formula; space group; system; theory; remark; surface energy [J/m²]
copper(II) oxide (101) surface; P42/mmc; 7.7 Å film; SevenNet-0 (machine-learned potential); -; 0.60
BAl2P2As (100) surface; Imm2; 7.3 Å film; PBE+D3(BJ); doubtful: it includes the strain energy of another functional's geometry; 1.13